First-principles data

Q: What does r2SCAN+rVV10 give for an isolated slab with 6 metal-atom layers built from bulk P42/nmc HfO₂ in the (001) orientation (indexed on a 3.6 × 3.6 × 5.2 Å cell, with 2 H2O taken up on each face per 25 Å² cell) (remark: not checked against measurements; the film left that phase as it relaxed, and what it became depends on the search)?
A: The average M–H₂O bond length for surface H₂O coordinated to 1 cation is 2.33 Å and the average net charge from Bader analysis of surface H₂O coordinated to 1 metal center is 0.02 e.

Task: estimate the r2SCAN+rVV10 result for a substrate-free film with 10 layers of cations cut parallel to (010) from a theta-phase Al₂O₃ crystal (C2/m) (indexed on a 11.8 × 2.9 × 5.6 Å cell, with 6 H2O taken up on each face per 64 Å² cell) (remark: not checked against measurements).
Answer: average M–H₂O bond length for surface H₂O coordinated to 1 cation 2.04 Å and average net charge from Bader analysis of surface H₂O coordinated to 1 metal center -0.04 e

Q: What does r2SCAN+rVV10 give for a free-standing fluorite (Fm-3m) CeO₂(111) slab with 5 cation layers (with 3 HCl taken up on each face per 51 Å² cell) (remark: not checked against measurements)?
A: The average M–H₂O bond length for surface H₂O coordinated to 1 cation is 2.52 Å and the average net charge from Bader analysis of surface H₂O coordinated to 1 metal center is 0.01 e.